We ran PBEsol + non-self-consistent spin-orbit coupling on rescaled r2SCAN geometries on an unsupported 1.25-nm-thick nanosheet with (101) faces, made of IrSi (Pnma) (18 atomic planes, Ir termination top and bottom, bulk-truncated d_12(Ir–Si) = 0.21 Å, 300 K, I ∥ [10-1]) (remark: not checked against measurements; functionals differ widely on its moments) and found that its conductance per unit width in the ballistic limit (Fermi energy shifted by -0.2 eV) is 5.31 G₀/nm, its conductance per unit width in the ballistic limit (Fermi energy shifted by -0.1 eV) is 5.02 G₀/nm, its conductance per unit width in the ballistic limit (Fermi energy shifted by +0.1 eV) is 4.33 G₀/nm and its conductance per unit width in the ballistic limit (Fermi energy shifted by +0.2 eV) is 4.33 G₀/nm.

When an unsupported 0.68-nm-thick nanosheet with (112) faces, made of NbAs (I41md) (6 atomic layers thick, different top and bottom surfaces, ordered adsorption of O (3.2 atoms/nm²) on the Nb-terminated top only, conduction along [11-1] at 300 K) is calculated with RPBE on rescaled r2SCAN geometries (remark: not checked against measurements; functionals differ widely on its moments; another spin state competes), the width-normalised Sharvin conductance G_Sh/W is 2.21 G₀/nm, the ballistic electrical conductance divided by cross-section area is 0.250 ×10¹⁵ S/m², the (G_bal/A)/(G_bal/A)_bulk is 7.85, the bulk-normalized conductivity (CRTA, same τ as bulk) is 4.38 and the majority-spin fraction of the ballistic conductance is 44 %.

When an unsupported 1.14-nm-thick nanosheet with (100) faces, made of Rh (Fm-3m) (6 atomic planes, ordered array of 6.9 Cl adatoms per nm² on the upper surface, at 300 K, current flow in the [011] direction) is calculated with r2SCAN (remark: not checked against measurements; magnetic here, unlike the bulk, perhaps spuriously; functionals differ widely on its moments), the conductance per unit width in the ballistic limit (Fermi energy shifted by -0.2 eV) is 19.6 G₀/nm, the conductance per unit width in the ballistic limit (Fermi energy shifted by -0.1 eV) is 19.1 G₀/nm, the conductance per unit width in the ballistic limit (Fermi energy shifted by +0.1 eV) is 19.4 G₀/nm and the conductance per unit width in the ballistic limit (Fermi energy shifted by +0.2 eV) is 19.4 G₀/nm.

When an unsupported 1.91-nm-thick nanosheet with (10-10) faces, made of Re (P63/mmc) (conduction along [0001] at 300 K, 16 layers of atoms, each face ending in Re and cut 0.80 Å above the layer beneath) is calculated with PBEsol on rescaled r2SCAN geometries (remark: not checked against measurements), the width-normalised Sharvin conductance G_Sh/W is 26.4 G₀/nm, the ballistic electrical conductance divided by cross-section area is 1.07 ×10¹⁵ S/m², the (G_bal/A)/(G_bal/A)_bulk is 0.700 and the bulk-normalized conductivity (CRTA, same τ as bulk) is 0.484.

When an unsupported 2.06-nm-thick nanosheet with (0001) faces, made of Al3Pd2 (P-3m1) (20 atomic planes, Al termination top and bottom, bulk-truncated d_12(Al–Pd) = 1.02 Å, 300 K, I ∥ [1-100]) is calculated with RPBE on rescaled r2SCAN geometries (remark: not checked against measurements), the width-normalised Sharvin conductance G_Sh/W is 13.9 G₀/nm, the ballistic electrical conductance divided by cross-section area is 0.516 ×10¹⁵ S/m², the (G_bal/A)/(G_bal/A)_bulk is 0.921 and the bulk-normalized conductivity (CRTA, same τ as bulk) is 0.954.

We ran RPBE on rescaled r2SCAN geometries on a free-standing 1.12 nm thick (110) film of HfN (Fm-3m) (7 atomic layers, 300 K, current along [001]) (remark: not checked against measurements) and found that its conductance per unit width in the ballistic limit (Fermi energy shifted by -0.2 eV) is 9.88 G₀/nm, its conductance per unit width in the ballistic limit (Fermi energy shifted by -0.1 eV) is 10.9 G₀/nm, its conductance per unit width in the ballistic limit (Fermi energy shifted by +0.1 eV) is 11.8 G₀/nm and its conductance per unit width in the ballistic limit (Fermi energy shifted by +0.2 eV) is 12.0 G₀/nm.

When an unsupported 0.81-nm-thick nanosheet with (101) faces, made of HfAl3 (I4/mmm) (Al3Ti-type (D022), 9 atomic planes, Al termination on both sides, truncated 0.90 Å above the next Al layer, 300 K, transport direction [010]) is calculated with PBEsol on rescaled r2SCAN geometries (remark: not checked against measurements; partly reconstructed from the ideal cut), the conductance per unit width in the ballistic limit (Fermi energy shifted by -0.2 eV) is 5.13 G₀/nm, the conductance per unit width in the ballistic limit (Fermi energy shifted by -0.1 eV) is 3.97 G₀/nm, the conductance per unit width in the ballistic limit (Fermi energy shifted by +0.1 eV) is 3.60 G₀/nm and the conductance per unit width in the ballistic limit (Fermi energy shifted by +0.2 eV) is 4.13 G₀/nm.

We ran PBEsol on rescaled r2SCAN geometries on a free-standing 1.03 nm thick (100) film of Ta2Si (I4/mcm) (10 atomic layers, both faces Si-terminated, 300 K, current along [001]) (remark: not checked against measurements) and found that its conductance per unit width in the ballistic limit (Fermi energy shifted by -0.2 eV) is 8.13 G₀/nm, its conductance per unit width in the ballistic limit (Fermi energy shifted by -0.1 eV) is 7.72 G₀/nm, its conductance per unit width in the ballistic limit (Fermi energy shifted by +0.1 eV) is 6.98 G₀/nm and its conductance per unit width in the ballistic limit (Fermi energy shifted by +0.2 eV) is 7.35 G₀/nm.

We ran r2SCAN on an unsupported 0.79-nm-thick nanosheet with (100) faces, made of Al2Pt (Fm-3m) (5-atomic-layer slab, Al termination on both surfaces, 300 K, current ∥ [011]) (remark: not checked against measurements) and found that its conductance per unit width in the ballistic limit (Fermi energy shifted by -0.2 eV) is 6.81 G₀/nm, its conductance per unit width in the ballistic limit (Fermi energy shifted by -0.1 eV) is 6.96 G₀/nm, its conductance per unit width in the ballistic limit (Fermi energy shifted by +0.1 eV) is 7.53 G₀/nm and its conductance per unit width in the ballistic limit (Fermi energy shifted by +0.2 eV) is 7.44 G₀/nm.

When a free-standing 1 nm thick (111) film of Ni (Fm-3m) (5 atomic layers, 300 K, current along [1-21]) is calculated with PBEsol (remark: not checked against measurements), the conductance per unit width in the ballistic limit (Fermi energy shifted by -0.2 eV) is 19.9 G₀/nm, the conductance per unit width in the ballistic limit (Fermi energy shifted by -0.1 eV) is 20.2 G₀/nm, the conductance per unit width in the ballistic limit (Fermi energy shifted by +0.1 eV) is 21.2 G₀/nm and the conductance per unit width in the ballistic limit (Fermi energy shifted by +0.2 eV) is 19.3 G₀/nm.

We ran PBEsol + non-self-consistent spin-orbit coupling on rescaled r2SCAN geometries on a free-standing 1.32 nm thick (101) film of Pt2Si (I4/mmm) (12 atomic layers, both faces Pt-terminated and cut 0.82 Å above the next Si layer, 300 K, current along [010]) (remark: not checked against measurements) and found that its width-normalised Sharvin conductance G_Sh/W is 6.43 G₀/nm, its ballistic electrical conductance divided by cross-section area is 0.380 ×10¹⁵ S/m², its (G_bal/A)/(G_bal/A)_bulk is 0.791 and its bulk-normalized conductivity (CRTA, same τ as bulk) is 0.590.

We ran PBEsol on rescaled r2SCAN geometries on an unsupported 1.91-nm-thick nanosheet with (110) faces, made of AlOs (Pm-3m) (9-monolayer film, J ∥ [001], 300 K) (remark: not checked against measurements) and found that its conductance per unit width in the ballistic limit (Fermi energy shifted by -0.2 eV) is 29.7 G₀/nm, its conductance per unit width in the ballistic limit (Fermi energy shifted by -0.1 eV) is 28.2 G₀/nm, its conductance per unit width in the ballistic limit (Fermi energy shifted by +0.1 eV) is 26.6 G₀/nm and its conductance per unit width in the ballistic limit (Fermi energy shifted by +0.2 eV) is 25.2 G₀/nm.